Computed values

Task: estimate the r2SCAN+rVV10 result for one Ti atom on free-standing monolayer GaSe with one Se vacancy in the upper face (at its deepest site) (remark: a lower state that displaces an atom of the sheet isn't counted).
Answer: out-of-plane position relative to the sheet centre plane 0.08 Å, Bader charge of Ti 1.18 e, site-projected moment of Ti (Hirshfeld scheme) 0.00 μB, N↑ − N↓ 0 μB, r$_{min}$(Ti–Ga) 2.49 Å and r$_{min}$(Ti–Se) 2.73 Å

Q: What does r2SCAN + T-matrix and Boltzmann transport give for a substitutional yttrium atom (Y$_{Ge}$) in germanium-I (charge state -1, off-center Y, free-carrier scattering neglected) (remark: this method missed its lab check on dopants that give free carriers; rough, as it's largely extrapolated to long waves; rough, as an atom is too loosely held to be harmonic)?
A: The lattice thermal conductivity κ$_{L}$ (300 K, 1e21 defects/cm³) is 6.35 W/m-K.

Task: estimate the r2SCAN result for a Ga atom (bonded to 6 O; 3.63 Å from the defect) at an O vacancy holding one H (charge +1; as H on metal; the missing O was bonded to 1 In and 3 Ga; nearest metals Ga at 2.0 Å, In at 2.3 Å, Ga at 2.4 Å, Ga at 2.9 Å and In at 3.6 Å) in a-In-Ga-O (cation ratio In:Ga = 1:5) (remark: not checked against measurements; a learned potential made the glass; without the cell's charged background, about 0.2 eV higher per unit of positive charge; with the core hole its sign may differ).
Answer: initial-state Ga 1s core-level binding energy shift relative to the Ga average in the defect-free film -0.47 eV and Ga 1s BE shift (initial state only, same atom, defective minus pristine) -0.07 eV

Task: estimate the r2SCAN result for the 14 non-hydroxyl O atoms (those within 4 Å of the defect) at interstitial H (charge +1; as a hydroxyl; nearest metals Ga at 2.3 Å, Ga at 2.4 Å, Ga at 2.5 Å, Ga at 2.7 Å and Ga at 3.1 Å) in glassy Ga$_{2}$O$_{3}$ (remark: not checked against measurements; a learned potential made the glass; without the cell's charged background, about 0.2 eV higher per unit of positive charge).
Answer: mean initial-state O 1s core-level shift (CLS) in binding energy vs. the same atoms without the defect 0.17 eV

Task: estimate the r2SCAN result for polar orthorhombic (Pca21) HfO$_{2}$ with Zr on 50% of the cation sites (stress-free cell, one SQS of composition Hf$_{16}$Zr$_{16}$O$_{64}$, uniform +P to -P reversal, polar ↔ spacer layers) (remark: not checked against measurements; another path to the same state is lower).
Answer: energy barrier for polarization reversal 70.6 meV per formula unit

Task: estimate the r2SCAN result for the Cl_O defect in a-In-Ga-Zn-O with a cation ratio of In:Ga:Zn = 3:2:1 (O site originally coordinated by two Ga at 1.88 and 1.89 Å and two In at 2.25 and 2.29 Å) (remark: a learned potential made the glass; not checked against measurements; one site in one model).
Answer: reaction energy E$_{r}$ for occupying the vacant O site from ½Cl$_{2}$ (charge state going from 0 to +1, electron chemical potential at the CBM, negative if downhill) -1.30 eV and reaction energy E$_{r}$ for occupying the vacant O site from ½Cl$_{2}$ (charge state going from +2 to +1, electron chemical potential at the CBM, negative if downhill) -1.38 eV

Task: estimate the transition-state theory on optB88-vdW//r2SCAN+rVV10 result for (cyclopentadienyl)tris(dimethylamido)hafnium adsorbed on a full inhibitor layer of 1,2,4-triazole (bound by triazole → C2H2N3* + ½ H2; 5.4 per nm²) on bare Cu(111) (1.48 nm² cell) (remark: not checked against measurements; with estimated vibrations).
Answer: Arrhenius desorption activation energy of the intact molecule at 250 °C 1.61 eV, log10(k$_{des}$/s⁻¹) for molecular desorption at 150 °C 0.2, log10(k$_{des}$/s⁻¹) for molecular desorption at 250 °C 3.9 and log10(k$_{des}$/s⁻¹) for molecular desorption at 350 °C 6.4

Q: What does r2SCAN+rVV10 give for the band of the symmetric B-Cl stretch of Cl bonded to B and Ru (mixed with the motion of the slab's own bonds; skeletal bend at Ru bonded to B, Cl and 9 Ru; one mode per cell) at the reacting site after the step BCl3 → BCl2* + Cl* on bare Ru(0001) surface (computational cell 1.0 nm² in area) (remark: the product may have lower forms)?
A: The average bond length for the stretching mode is 1.884 Å, the longitudinal interatomic force constant (Cartesian IFC) of the bond is 6.2 eV/Å² and the proportion of the band due to the named motion is 22 %.

Q: What does RPBE//rev-vdW-DF2 give for the reaction TiBr$_{4}$(g) + 6 SiHCl$_{3}$(g) → TiSi$_{2}$(s) + 4 SiCl$_{4}$(g) + 4 HBr(g) + 2 HCl(g) (remark: this method missed its lab check, putting depositions too far uphill)?
A: The ΔE$_{el}$ for the reaction is 5.04 eV, the Gibbs free energy of reaction at 200 °C and 1 bar partial pressure of each gas is 3.46 eV, the Gibbs free energy of reaction at 300 °C and 1 bar partial pressure of each gas is 3.17 eV and the Gibbs free energy of reaction at 400 °C and 1 bar partial pressure of each gas is 2.88 eV.

Q: What does LC-ωPBE-D3(BJ)/SMD//B3LYP-D4 give for the breaking of the Si-Ge bond in a cluster model of SiGe, Si(GeH$_{3}$)(OH)$_{2}$-GeH$_{3}$, on reaction with H$_{2}$F$_{3}$⁻ in the aqueous phase (explicit solvation by 3 further H2O, 1 mol dm⁻³ etchant, by an associative mechanism) (remark: this method missed its lab check; ωB97M-V's barriers for Ge and SiGe are far above those from measured etch rates)?
A: The maximum Gibbs energy rise from the reactants or any minimum to a later transition state at 25 °C is 58.7 kJ mol⁻¹ and the log10 of the pseudo-first-order Eyring rate constant per bond in s⁻¹ at 25 °C and 1 mol/L etchant is 2.5.

Q: What does rev-vdW-DF2//r2SCAN+rVV10 give for the reaction N-H* + Hf(NEtMe)4 → N-Hf(NEtMe)3* + HNEtMe (Hf(NEtMe)4 = tetrakis(ethylmethylamido)hafnium) at a full inhibitor layer of acetic acid (bound by AcOH + NH2* → C2H3O2* + NH3; 4.3 per nm²) on amorphous Si3N4 with 4.3 NH2 and 4.3 NH per nm² (1.16 nm² cell) (remark: not checked against measurements; its edge-sharing tetrahedra may be unusually reactive; one patch of a glass that a learned potential made; the slab has a lower form)?
A: The transition-state energy relative to the separated reactants is 1.14 eV, the change in transition-state energy on inhibition, inhibited minus uninhibited, most favourable site on each surface is 1.72 eV, the ΔE$_{rxn}$ (separated reactants → adsorbed products) is 0.81 eV and the reaction energy from the separated reactants to the separated products is -0.04 eV.

Q: What does r2SCAN with semicore states give for an O atom (bonded to 1 In and 3 Zn at 1.91 to 2.30 Å) in InGaZnO$_{4}$ quenched into the amorphous state at 270 K ps⁻¹ (melt-quench model no. 4, without defects) (remark: such values missed their lab check; a learned potential made the glass)?
A: The ¹⁷O C_Q is 3.51 MHz.

Task: estimate the PBEsol on r2SCAN+rVV10 geometries result for F_O at the 180° (100) domain wall in tetragonal PbTiO$_{3}$ (strained to match SrTiO$_{3}$ in a and b, defect carrying charge +1 at (0.5, 0, 0.5) in units of the non-polar parent's lattice vectors, sheet density of one defect per 65 Å² of wall, wall translated with a flat profile) (remark: not checked against measurements).
Answer: domain-wall motion barrier without the defect, for the same wall area 0.317 eV

Task: estimate the HSE06 (partly with r2SCAN force constants) + T-matrix and Boltzmann transport result for an interstitial carbon atom (C$_{i}$) in 2H-aluminum nitride (net charge -2 per defect, number density 1 x 10^20/cm^3, scattering by free charge carriers excluded) (remark: the same calculation in r2SCAN missed its lab check on dopants that give free carriers; the defect's scattering is probably a little low; from a small supercell, whose images affect the defect strongly).
Answer: κ$_{L}$ (⊥ c, 300 K) 144 W/m-K and c-axis lattice thermal conductivity κ$_{L}$ at 300 K 128 W/m-K

Task: estimate the ωB97M-V//ωB97X-D3(BJ) result for the gas-phase dissociative ionization e⁻ + Nb(O)Me → NbO⁺ + CH3 + 2 e⁻ (remark: not checked against measurements).
Answer: E$_{th}$ (thermochemical, 0 K) 9.60 eV

Task: estimate the PBEsol result for rutile TiO2 with 1 Al for Ti and 1 Ta for Ti in 8 formula units (lowest arrangement found, (110) film clamped to the lattice of MoO2, space group Cm, the ideal rutile cell's axes a ≤ b) (remark: not checked against measurements; for one orientation of the dopants; undoped rutile TiO2 comes out much too soft; includes local shifts around the defects).
Answer: average polar displacement of Ti along a 0.002 Å, average polar displacement of Ti along b 0.002 Å and avg. Ti polar shift ∥ c 0.023 Å

Q: What does ωB97X-D3(BJ) give for gaseous ZnHI⁻ (doublet, anion of: hydridoiodozinc)?
A: The ZPE correction is 0.131 eV.

Q: What does PBE0-D3(BJ) on r2SCAN+rVV10 geometries give for the reaction Si-O + NH3 → Si-NH2 + H-O of one molecule with one Si-O bond in phosphorus-doped oxide (PSG) with 1 P per 8 Si (Si$_{32}$P$_{4}$O$_{74}$ cell) (representative scissile bond of 1.6 Å, attacked Si center 4-fold coordinated by O, departing O 2-fold by Si with a bond angle of 161°) (remark: barely checked against measurements; the glass is a bond-switching model; probably about 0.2 eV too low, to judge by coupled cluster on molecules; the attacked bond doesn't fully break)?
A: The ΔE‡ (relative to the separated gas molecule and glass) is 2.00 eV and the activation energy relative to the molecule's lowest-energy state next to the bond is 2.39 eV.

Q: What does DD-PBE0 give for one added water molecule (whole or as two hydroxyls) in amorphous In-Ga oxide (In:Ga = 1:1) (at a site beside a void where it rests at charge 0 as two hydroxyls, with O bonded to Ga at 1.86 Å, In at 2.05 Å, and O bonded to In at 2.12 Å, In at 2.17 Å, Fermi level at the conduction band minimum, against water vapour) (remark: a learned potential made the glass; not checked against measurements, and a related check on crystals missed; without dispersion; one site in one model; includes a lasting rearrangement of the glass)?
A: The energy of formation for charge state 0 is -1.15 eV.

Task: estimate the r2SCAN result for the tin–vacancy complex (Sn$_{Hf}$–V$_{O}$) in monoclinic hafnium oxide [P2$_{1}$/c, no. 14] (O site surrounded by 3 Hf atoms averaging 2.08 Å away, m$_{tot}$(q = 0) = 0 μB, m$_{tot}$(q = -1) = 1 μB) (remark: this method missed its lab check).
Answer: (0/-) defect level above the top of the valence band 3.93 eV and (0/-) defect level below the bottom of the conduction band 0.66 eV

Task: estimate the B2GP-PLYP-D3(BJ)//ωB97X-D3(BJ) result for the gas-phase reaction e + Zr(O)H$_{2}$ → Zr(O)H + H⁺ + 2e (remark: not checked against measurements).
Answer: E$_{th}$ (thermochemical, 0 K) 16.46 eV

Q: What does r2SCAN give for interstitial H near the interface of HfO2 on Si(001) (7.9 Å into the Si from interface 2, the lower (001) face of Si against HfO2, bonded to 2 Si at charge +1, bonded to 1 Si at charge -1) (remark: one site in one model; its depth differs with its charge; the same calculation in HSE06 missed its lab check)?
A: The +1/-1 trap level above the silicon valence band edge is 0.57 eV.

Task: estimate the HSE06 result for polar orthorhombic (Pca21) HfO2 with Co on 3.12% of the cation sites and compensating vacancies on 1.56% of the O sites (stress-free, one quasi-random Hf31CoO63 cell) (remark: not checked against measurements).
Answer: mean electronic dielectric constant 4.39

Q: What does LDA on r2SCAN+rVV10 geometries give for free-standing TiO$_{2}$ in the rutile structure (P42/mnm, (001) slab, thickness = 7 cation layers) (pristine surface) (remark: not checked against measurements)?
A: The surface energy (mean of both faces) is 1.82 J m⁻² and the magnitude of the vacuum-level step across the film is 0.00 eV.